[r2SCAN meta-GGA] Sr2ZnAsPO8 [R3m]: crystal density = 4.816 g/cc, nearest-neighbor distance averaged over all atoms = 1.756 Å, length of lattice vector a = 5.432 Å, c = 19.21 Å, Zn-site bond length averaged over the 6 nearest neighbours = 2.387 Å